| crystal | space group | method | B_0 [GPa] |
|---|---|---|---|
| Fe7RuO12 | P1 | r2SCAN+U | 217 |
| Mn2FeGa | I4/mmm | DFT (r2SCAN) | 98 |